Crystal & System & Functional & Remark & Result \\
\hline
the aqueous cleavage of the In-O bond of In(OH)2(H2O)-OSi(OH)3 (a cluster model of a silicate of In) by HF with H3O⁺ & 3 further explicit waters, etchant at 1 mol/L, its parts already together, a path on which the metal first binds the new group & ωB97M-V/SMD//B3LYP-D4 & this method missed its lab check; the change with temperature is unreliable; the metal has fewer neighbors than in many solids, so may react far more easily than its film; the metal may hold too few waters; ωB97M-V's barriers on metals are below measured ones; forms with a further bridge, which can be much lower, were left out & Gibbs energy barrier at 80 °C (largest rise from the reactants or any minimum reached first) 38.4 kJ/mol; log10 of the Eyring rate per bond in s⁻¹ (80 °C, 1 mol/L of preassociated etchant) 7.2 \\
the aqueous cleavage of the Si-Si bond of Si(NH2)3-SiH3 (a cluster model of silicon-rich nitride) by water & 3 further explicit waters, in pure water, associative path & ωB97M-V/SMD//B3LYP-D4 & this method missed its lab check; the change with temperature is unreliable & Gibbs energy barrier at 80 °C (largest rise from the reactants or any minimum reached first) 82.2 kJ/mol; log10 of the Eyring rate per bond in s⁻¹ (80 °C, in pure water) 0.7; Gibbs energy barrier at 160 °C (largest rise from the reactants or any minimum reached first) 95.6 kJ/mol; log10 of the Eyring rate per bond in s⁻¹ (160 °C, in pure water) 1.4 \\
neutral aqueous hydrolysis of SiH2(GeH3)–GeH3 (a cluster mimicking SiGe) at the Si–Ge bond & associative reaction in pure water with 6 more waters included explicitly & ωB97M-V/SMD//B3LYP-D4 & this method missed its lab check; the change with temperature is unreliable; ωB97M-V's barriers for Ge and SiGe are far above those from measured etch rates & Gibbs energy barrier at 80 °C (largest rise from the reactants or any minimum reached first) 112.0 kJ/mol; log10 of the Eyring rate per bond in s⁻¹ (80 °C, in pure water) -3.7; Gibbs energy barrier at 160 °C (largest rise from the reactants or any minimum reached first) 126.4 kJ/mol; log10 of the Eyring rate per bond in s⁻¹ (160 °C, in pure water) -2.3 \\
the aqueous oxidation of the Si-H bond of SiH3-H by ClO⁻ & 3 further explicit waters, etchant at 1 mol/L, multistep oxidation & ωB97M-V/SMD//B3LYP-D4 & this method missed its lab check; the change with temperature is unreliable; only the oxidant's O transfer was searched, and its Cl transfer may be much faster & Gibbs energy barrier at 80 °C (largest rise from the reactants or any minimum reached first) 101.7 kJ/mol; log10 of the Eyring rate per bond in s⁻¹ (80 °C, 1 mol/L of etchant) -2.2 \\
Si-H bond breaking of Si(CH3)3-H, modeling H-rich SiC or SiCO, by HF2⁻ in aqueous medium & explicit solvation by 3 extra waters, 1 molar etchant, direct channel, not via an adduct & ωB97M-V/SMD//B3LYP-D4 & this method missed its lab check; the change with temperature is unreliable & Gibbs energy barrier at 80 °C (largest rise from the reactants or any minimum reached first) 104.4 kJ/mol; log10 of the Eyring rate per bond in s⁻¹ (80 °C, 1 mol/L of etchant) -2.6 \\
aqueous cleavage of the Si-As bond of SiF3-AsH2 (a cluster model of arsenic-doped silicon) by HF & 3 extra explicit H2O, [etchant] = 1 M, associative pathway & ωB97M-V/SMD//B3LYP-D4 & this method missed its lab check; the change with temperature is unreliable & Gibbs energy barrier at 80 °C (largest rise from the reactants or any minimum reached first) 54.3 kJ/mol; log10 of the Eyring rate per bond in s⁻¹ (80 °C, 1 mol/L of etchant) 4.8 \\
neutral aqueous hydrolysis of Zr(OH)3–OZr(OH)3 (a cluster mimicking ZrO2) at the Zr–O bond & hydrolysis pathway, in pure water, 3 extra water molecules treated explicitly & ωB97M-V/SMD//B3LYP-D4 & this method missed its lab check; the change with temperature is unreliable; the metal has fewer neighbors than in many solids, so may react far more easily than its film; the metal may hold too few waters; ωB97M-V's barriers on metals are below measured ones; forms with a further bridge, which can be much lower, were left out & Gibbs energy barrier at 80 °C (largest rise from the reactants or any minimum reached first) 54.4 kJ/mol; log10 of the Eyring rate per bond in s⁻¹ (80 °C, in pure water) 4.8; Gibbs energy barrier at 160 °C (largest rise from the reactants or any minimum reached first) 56.8 kJ/mol; log10 of the Eyring rate per bond in s⁻¹ (160 °C, in pure water) 6.1 \\
oxidation of the Ga–P bond in the GaP cluster model Ga(OH)2(H2O)-PH2 by Cl2 in aqueous solution & 3 additional explicit water molecules, 1 M etchant, stepwise oxidation & ωB97M-V/SMD//B3LYP-D4 & this method missed its lab check; the change with temperature is unreliable; rough, as its top isn't a saddle; the metal has fewer neighbors than in many solids, so may react far more easily than its film; the metal may hold too few waters; ωB97M-V's barriers on metals are below measured ones & Gibbs energy barrier at 80 °C (largest rise from the reactants or any minimum reached first) 12.0 kJ/mol; log10 of the Eyring rate per bond in s⁻¹ (80 °C, 1 mol/L of etchant) 11.1 \\
Si-N bond breaking by H2F3⁻(aq) in SiCN modeled as a Si(CH2SiH3)(OH)2-NHSiH3 cluster & 3 extra explicit H2O, [etchant] = 1 M, associative pathway & ωB97M-V/SMD//B3LYP-D4 & this method missed its lab check; the change with temperature is unreliable; ωB97M-V's Si-N barriers are far below those from measured etch rates & Gibbs energy barrier at 80 °C (largest rise from the reactants or any minimum reached first) 66.0 kJ/mol; log10 of the Eyring rate per bond in s⁻¹ (80 °C, 1 mol/L of etchant) 3.1 \\
Zr–N bond cleavage in ZrF3-NHZr(OH)3 (a cluster model of the oxidized zirconium nitride surface) by F⁻ in aqueous solution & explicit solvation by 3 further H2O, 1 mol dm⁻³ etchant, mechanism in which the metal first coordinates the new ligand & ωB97M-V/SMD//B3LYP-D4 & this method missed its lab check; the change with temperature is unreliable; the metal has fewer neighbors than in many solids, so may react far more easily than its film; the metal may hold too few waters; ωB97M-V's barriers on metals are below measured ones; forms with a further bridge, which can be much lower, were left out & Gibbs energy barrier at 80 °C (largest rise from the reactants or any minimum reached first) 77.4 kJ/mol; log10 of the Eyring rate per bond in s⁻¹ (80 °C, 1 mol/L of etchant) 1.4 \\
aqueous cleavage of the Si-Si bond of SiH(OH)-Si on an edge of a ten-atom cage cut from silicon and capped with H, as on a (100) face (a cluster model of silicon) by acid hydrolysis with H3O⁺ & explicit solvation by 3 extra waters, 1 molar etchant, direct channel, not via an adduct & ωB97M-V/SMD//B3LYP-D4 & this method missed its lab check; the change with temperature is unreliable; probably too high, as the hydronium must stay beside the bond & Gibbs energy barrier at 80 °C (largest rise from the reactants or any minimum reached first) 144.9 kJ/mol; log10 of the Eyring rate per bond in s⁻¹ (80 °C, 1 mol/L of etchant) -8.6; Gibbs energy barrier at 160 °C (largest rise from the reactants or any minimum reached first) 163.1 kJ/mol; log10 of the Eyring rate per bond in s⁻¹ (160 °C, 1 mol/L of etchant) -6.7 \\
oxidation of the Si–Ge bond in Si(GeH3)3-GeH3 (a cluster model of SiGe) by aqueous H2O2 in the presence of HF & extra explicit H2O: 3, etchant: 1 M and preassociated, oxidation: single-step & ωB97M-V/SMD//B3LYP-D4 & this method missed its lab check; the change with temperature is unreliable; ωB97M-V's barriers for Ge and SiGe are far above those from measured etch rates & Gibbs energy barrier at 80 °C (largest rise from the reactants or any minimum reached first) 158.3 kJ/mol; log10 of the Eyring rate per bond in s⁻¹ (80 °C, 1 mol/L of preassociated etchant) -10.5 \\